Simulation summary

- chalcopyrite P2SnZn in #122: AFQMC on cohesion (with the RPA's size correction) E_coh (AFQMC) 3.22 eV/atom, correlation share of E_coh 53 %